* rhombohedral Hf3NbC4 (11-20) in #166, 8.1 Å thick layer: PET-OMat-S (machine-learned potential) surface energy σ 3.25 J/m²
* tetragonal Na4OBr2 (001) in #139, 7.3 Å thick layer: LDA surface energy σ 0.22 J/m²
* tetragonal LiSbTe2 (100) in #113, 11.0 Å thick layer: r2SCAN (remark: doubtful: it includes the strain energy of another functional's geometry) surface energy σ 0.26 J/m²
* tetragonal CdZn2Te3 (100) in #119, 8.8 Å thick layer: PBE (remark: doubtful: it includes the strain energy of another functional's geometry) surface energy σ 0.20 J/m²
* Ti2Pt2GeSi in R3m, (11-20) surface, 8.3 Å film: PBE (remark: doubtful: it includes the strain energy of another functional's geometry) surface energy σ 2.05 J/m²
* NiAgIn4 in I422, (100) surface, 13.3 Å film: MACE-MPA-0 (machine-learned potential) surface energy σ 0.48 J/m²
* CoPtNi in P3m1, (11-20) surface, 6.6 Å film: PBEsol surface energy σ 2.37 J/m²
* Hf2TiN3 in Immm, (010) surface, 6.7 Å film: PET-MAD-S 1.6 (machine-learned potential) surface energy σ 1.44 J/m²
* rock salt MgS (001), 12.9 Å thick layer: PBEsol surface energy σ 0.50 J/m²
* tetragonal Co2ZrSi2 (100) in #139, 3.7 Å thick layer: MACE-MPA-0 (machine-learned potential) surface energy σ 2.30 J/m²
* orthorhombic YSc2In2N5 (010) in #71, 9.3 Å thick layer: PBE (remark: doubtful: it includes the strain energy of another functional's geometry) surface energy σ 0.88 J/m²
* monoclinic ordered Sn0.5Ge0.5S0.5Te0.5 (010) in #8, 8.4 Å thick layer: WC (remark: doubtful: it includes the strain energy of another functional's geometry) surface energy σ 0.35 J/m²
* tetragonal ordered HgS0.8Se0.2 (100) in #119, 4.2 Å thick layer: PBEsol surface energy σ 0.18 J/m²
* rhombohedral ordered GaP0.4As0.6 (11-20) in #160, 4.0 Å thick layer: PBE surface energy σ 0.47 J/m²
* monoclinic CoNi6 (100) in #12, 5.0 Å thick layer: MEAM (force field) surface energy σ 1.89 J/m²
* antifluorite Ir2P (111), 9.7 Å thick layer: PBE surface energy σ 1.82 J/m²
* L10 PdAu (110), 6.0 Å thick layer: PBEsol surface energy σ 1.67 J/m²
* L12 MnNi3 (111), 8.1 Å thick layer: LDA (remark: doubtful: it includes the strain energy of another functional's geometry) surface energy σ 2.66 J/m²
* delta-TaNi3 (100), 4.3 Å thick layer: PBE surface energy σ 2.18 J/m²
* L10 NiFe in P4/mmm, (110) surface, 8.7 Å film: PET-OMat-S (machine-learned potential) surface energy σ 2.48 J/m²
* trigonal ordered Ga0.75Al0.25As (11-20) in #156, 4.1 Å thick layer: PBE surface energy σ 0.44 J/m²
* CuPt-ordered Ga2PAs in R3m, (11-20) surface, 3.9 Å film: revPBE surface energy σ 0.40 J/m²
* monoclinic PbZnS2 (010) in #8, 7.5 Å thick layer: PET-OMAD-S (machine-learned potential) (remark: doubtful: the cells may differ in a second way, such as a distortion that only some of them made, so their differences needn't come from the stated change) surface energy σ -0.02 J/m²
* hexagonal TaSiC2 (11-20) in #186, 6.4 Å thick layer: PBE (remark: doubtful: it includes the strain energy of another functional's geometry) surface energy σ 1.95 J/m²
* In2CTe in R3m, (11-20) surface, 7.9 Å film: LDA (remark: doubtful: it includes the strain energy of another functional's geometry) surface energy σ 0.63 J/m²
* beta-LiAg (110) in #221, 13.5 Å thick layer: PET-OMat-S (machine-learned potential) surface energy σ 0.59 J/m²
* FeCoNi in I4mm, (100) surface, 6.1 Å film: MEAM (force field) surface energy σ 2.16 J/m²
* orthorhombic RhGe (100) in #62, 5.7 Å thick layer: PET-MAD-S 1.6 (machine-learned potential) surface energy σ 2.05 J/m²
* monoclinic Ga2Al2SiO8 (001) in #12, 7.5 Å thick layer: PBE surface energy σ 1.33 J/m²
* trigonal B2AsSb (11-20) in #156, 5.3 Å thick layer: SevenNet-0+D3(BJ) (machine-learned potential) surface energy σ 1.18 J/m²
* Ag3In in P-6m2, (11-20) surface, 6.1 Å film: revPBE surface energy σ 0.57 J/m²
* orthorhombic In3PAs2 (100) in #44, 6.4 Å thick layer: PBEsol surface energy σ 0.63 J/m²